compound  symmetry  system  functional  remark  result
ordered Ga0.875Al0.125As  F-43m, no. 216  platinum interstitial, atomically ordered alloy, growth limit most favourable to defect formation, platinum chemical potential of -1.24 eV measured from the element  r2SCAN with HSE06 band edges  a lower state may be missing; not checked against measurements  defect formation energy of the +1 charge state for E_F at the valence band edge 2.78 eV; defect formation energy of the 0 charge state for E_F at the valence band edge 2.93 eV; defect formation enthalpy with the Fermi energy at midgap 2.93 eV
ordered Ga0.75Al0.25P  P-43m, no. 215  manganese incorporated on the aluminum sublattice, chemically ordered alloy, growth conditions giving the lowest formation energy, Δμ(Mn) = -1.01 eV, Δμ(Al) = -1.28 eV with respect to elemental Mn and Al  r2SCAN with HSE06 band edges  not checked against measurements  defect formation energy of the +2 charge state for E_F at the valence band edge 1.17 eV; defect formation energy of the +1 charge state for E_F at the valence band edge 0.84 eV; defect formation energy of the 0 charge state for E_F at the valence band edge 1.15 eV; defect formation energy of the -1 charge state for E_F at the valence band edge 1.84 eV; defect formation energy of the -2 charge state for E_F at the valence band edge 4.50 eV; defect formation enthalpy with the Fermi energy at midgap 0.70 eV
ordered In0.25Al0.75P  P-43m, no. 215  iron interstitial, atomically ordered alloy, growth limit most favourable to defect formation, iron chemical potential of -0.14 eV measured from the element  r2SCAN with HSE06 band edges  a lower state may be missing; not checked against measurements  defect formation energy of the +2 charge state for E_F at the valence band edge 0.10 eV; defect formation energy of the +1 charge state for E_F at the valence band edge 0.85 eV; defect formation energy of the 0 charge state for E_F at the valence band edge 2.50 eV; defect formation energy of the -1 charge state for E_F at the valence band edge 5.14 eV; defect formation energy of the -2 charge state for E_F at the valence band edge 8.25 eV; defect formation enthalpy with the Fermi energy at midgap 2.05 eV
Al7BN8  Cm, no. 8  iron interstitial, atomically ordered alloy, growth limit most favourable to defect formation, iron chemical potential of 0 eV measured from the element  r2SCAN with HSE06 band edges  a lower state may be missing; an unsure finite-size correction; not checked against measurements  defect formation energy of the +3 charge state for E_F at the valence band edge -1.72 eV